First-principles data

At the hybrid DFT (HSE06) level, a Ga vacancy near the interface of amorphous HfO2 on amorphous InGaZnO4 (1.0 Å into the amorphous InGaZnO4 from interface 1) (remark: one site in one model; includes a wider rearrangement of the stack; an unsure charge correction; a broken-symmetry spin state; this method missed its lab check) shows a (+4/0) charge transition level above the a-InGaZnO₄ VBM of 1.29 eV.
At the rev-vdW-DF2//r2SCAN+rVV10 level, the reaction La* + 3 Cl* + 2 CH3COOH(g) → La vacancy + LaCl(CH3COO)2(g) + 2 HCl(g) at a top La atom (originally bonded to 8 Cl) on LaCl3(10-10) (1.96 nm² cell) (remark: r2SCAN+rVV10 missed its lab check on which materials etch) shows a total reaction energy per atom removed of 4.05 eV.